DFT results

When triclinic NaSi2BO6 (P1, no. 1) is calculated with r2SCAN, the mean atomic volume is 11.7 A^3/atom.